* hydroxylated m-HfO$_{2}$(-111) with terminal and bridging OH coverages of 2.3 and 2.3 nm⁻², F atom (bonded to Si; one of 2 alike) of intact adsorbed SiF4, coverage = 0.76/nm2: r2SCAN ΔSCF on r2SCAN+rVV10 geometries (remark: its lab check passed, but had no case like this) F 1s core-level binding energy (CLBE, from the surface's pre-adsorption vacuum level, aligned to one measured peak) 690.53 eV
* TiO$_{2}$ (rutile, P4₂/mnm, clean (110) surface), etch step CF3I(g) → CF3 (on 1 O and 1 Ti) + I (on 1 Ti) (CF3I breaking its C-I bond), surface area of 1.15 nm² per cell: transition-state theory on HSE06-D3(BJ)//r2SCAN+rVV10 (remark: not checked against measurements; sensitive to the slab's thickness) common logarithm of the reaction frequency per free site in s⁻¹ at 250 °C, gas supplied at 1 Torr -13.3, common logarithm of the reaction frequency per free site in s⁻¹ at 600 °C, gas supplied at 1 Torr -7.2, log10 of the surface reaction rate constant in s⁻¹ at 25 °C, from the adsorbed state -24.7, log10 of the surface reaction rate constant in s⁻¹ at 250 °C, from the adsorbed state -8.7, log10 of the surface reaction rate constant in s⁻¹ at 600 °C, from the adsorbed state -0.1